formula, symmetry, case, functional, remark, result
gas-phase reaction TiF(OH)3 → TiF(OH)2 + OH, -, -, PBE0-D3(BJ), -, Ti-O distance to the leaving ligand in the reactant 1.790 Å; total Wiberg-Mayer bond order to the leaving ligand 1.02; relaxed force constant of the bond that breaks 375 N/m; Bader charge on the leaving ligand in the reactant -0.57 e; electronic dissociation energy to unrelaxed fragments 485 kJ/mol
SrPtSn, Pnma, "r2SCAN structure, axes b < a < c", LAK + Boltzmann transport with a constant relaxation time, the same calculation in r2SCAN missed its lab check on Hall coefficients for a constant mean free path; the mean Hall coefficient's sign depends on the scattering that is assumed, ordinary weak-field Hall coefficient at 295 K (negative if electron-like) (field along a) 6.02 ×10⁻¹⁰ m³/C; ordinary weak-field Hall coefficient at 295 K (negative if electron-like) (field along b) -1.89 ×10⁻¹⁰ m³/C; ordinary weak-field Hall coefficient at 295 K (negative if electron-like) (field along c) 3.71 ×10⁻¹⁰ m³/C; ordinary weak-field Hall coefficient at 295 K (negative if electron-like) (averaged over directions) 2.62 ×10⁻¹⁰ m³/C
gas-phase fragmentation of the rearranged SnH(SiH3)⁺ cation to H⁺ and neutral Sn(SiH3), -, -, ωB97M-V//ωB97X-D3(BJ), not checked against measurements, dissociation energy at 0 K 8.67 eV
"MoO3 (amorphous, OH: 4.1 nm⁻², Mo native oxide model) vs SiO2 (amorphous, OH: 4.1 nm⁻²)", -, "initial uptake of (cyclopentadienyl)tris(dimethylamido)hafnium with no inhibitor, precursor pressure at the surface 10 Pa", transition-state theory on r2SCAN+rVV10 (no better than guessing on published processes), "this method missed its lab check on sticking probabilities; first steps on ideal surfaces, not a film's selectivity; one patch of a glass that a learned potential made; the slab has a lower form; this approach missed its lab check on selectivity; uptake on oxidised Mo may be too high", log10 of the uptake rate on oxidised Mo over that on SiO2 (150 °C) 0.0; log10 of the uptake rate on oxidised Mo over that on SiO2 (250 °C) 0.0; log10 of the uptake rate on oxidised Mo over that on SiO2 (350 °C) 0.0
a-InGaZnO4 obtained at a quenching rate of 3 K ps⁻¹, -, "In atom (with a share of the trapped electrons; neighbours O at 2.09, 2.13, 2.16, 2.23 and 2.38 Å; nearest metal In at 2.88 Å; 2.01 Å from the defect) at an O vacancy (charge 0; the missing O was bonded to 3 In; nearest metals In at 1.9 Å, In at 2.0 Å, In at 2.1 Å, Zn at 2.9 Å and Ga at 3.4 Å)", HSE06 on r2SCAN geometries, "such values missed their lab check, which had only other elements; a learned potential made the glass", quadrupole coupling C_Q of ¹¹⁵In -134 MHz; field-gradient asymmetry η 0.63
"hydroxylated monoclinic HfO2(-111), with 2.3 terminal OH and 2.3 bridging OH per nm²", -, "surface Hf atom (bonded to 6 O, and to Cl of the adsorbate; 1.6 Å below the adsorbate-free surface's top heavy atom; one of 2 alike) beside the adsorbed product of the step O-H* + SiCl4 → O-SiCl3* + HCl, coverage 0.76 per nm²", HSE06 ΔSCF on r2SCAN+rVV10 geometries, "its lab check passed, but had no case like this; the product may have lower forms; less sure for a transition metal in a compound", core-level Hf 4f7/2 binding-energy shift (relative to the substrate's own line) 0.27 eV
"freestanding Hf0.5Zr0.5O2 membrane with (001) faces and 3 cation layers, derived from the monoclinic P21/c polymorph", -, "layered order with Hf and Zr each on every other plane, no surface passivation", r2SCAN+rVV10, the same calculation in HSE06 missed its lab check; it may have no barrier to the lower form; only metastable; the k-mesh can miss a band edge, "ionisation energy (from the bulk band edge, face with the higher vacuum level) 7.74 eV; ionisation energy (from the bulk band edge, face with the lower vacuum level) 7.46 eV"
bare cobalt(0001), -, "reaction C6H6N* + H2O → aniline + OH* at a full inhibitor layer of aniline (bound by aniline → C6H6N* + ½ H2; 2.0 per nm²), A = 1.47 nm² per cell", optB88-vdW//r2SCAN+rVV10, r2SCAN+rVV10 missed its lab check on layers' densities and losses; the reference surface isn't in its lowest form, reaction energy (from the separated reactants to the adsorbed products) -0.79 eV; reaction energy (from the separated reactants to the separated products) 0.44 eV; desorption energy of the gaseous product 1.23 eV